formula  space group  case  experimental value  method  remark  result
Si<sub>2</sub>HCl<sub>5</sub>  P2<sub>1</sub>/c  -  -  PET-MAD-S 1.6+D3(BJ) (machine-learned potential)  -  average volume per atom 26.2 A^3/atom
C<sub>16</sub>H<sub>11</sub>N<sub>3</sub>  P-1  -  -  HSE06+D3  -  calculated energy band gap 2.60 eV
MoSe2  P-6m2  at 1 GPa  MoSe2 (phase not stated): hole mass 0.75 m_e (monolayer, spin-resolved, heavier of two spin-split valence bands)  rev-vdW-DF2  -  harmonic mean of the directional hole effective masses 1.067 mₑ
Rb<sub>2</sub>ZnGeSe<sub>4</sub>  P4/nbm  -  -  DFT (PBEsol)  -  conduction-band effective mass 0.54 mₑ
ordered CdSn<sub>0.5</sub>Si<sub>0.5</sub>As<sub>2</sub>  I-42m  -  -  PET-MAD-S 1.6 (machine-learned potential)  -  E<sub>f</sub> -0.16 eV per atom
CGa<sub>4</sub>Cl<sub>6</sub>O  R3m  -  -  rev-vdW-DF2  -  conduction-band effective mass 1.39 mₑ
LaY<sub>3</sub>Ge<sub>2</sub>Mo<sub>2</sub>O<sub>16</sub>  C2  +3% biaxial strain in the (010) plane  -  DFT (r2SCAN)  doubtful  conduction-band effective mass 2.89 mₑ
Ti<sub>2</sub>MnPt<sub>2</sub>CuIn<sub>2</sub>  P-4m2  -  -  PBEsol+SOC  -  calculated energy band gap 0.00 eV
SrCuSeF  P4/nmm  +0.75% biaxial strain in the (001) plane  -  MS2  -  median energy of optical excitations 5.709 eV
Mn<sub>2</sub>CoAl<sub>3</sub>  P4/mmm  -3% biaxial strain in the (001) plane  -  PET-OMat-S (machine-learned potential)  -  average volume per atom 12.3 A^3/atom
Ti3Cu4  I4/mmm  +2.4% biaxial strain in the (001) plane  -  LAK  -  net magnetic moment μ 0.06 μB/atom
Sr2SnS3  C2/m  -  -  PBEsol+D3  -  harmonic mean of the directional hole effective masses 0.754 mₑ
ordered Ba<sub>0.5</sub>Sr<sub>0.5</sub>FeO<sub>3</sub>  P4/mmm  -  -  DFT (PBEsol)  -  average volume per atom 11.4 A^3/atom
La<sub>2</sub>PdPtGe<sub>2</sub>N<sub>2</sub>  P-4m2  +1.6% uniaxial strain along [110], other dimensions held  -  DFT (PBEsol)  -  electronic DOS in a window of about ±0.2 eV centered on the Fermi energy 0.397 states/eV per atom; strain energy E<sub>s</sub> 2.393 meV/atom; axial stress under uniaxial loading (tensile positive) 2.726 GPa
Ba<sub>2</sub>Zn<sub>2</sub>Ge  C2/c  -  -  DFT (PBEsol)  -  E<sub>f</sub> -0.29 eV per atom
GaAlBP<sub>3</sub>  Cm  -  -  RPA@r2SCAN  -  E<sub>f</sub> -0.47 eV per atom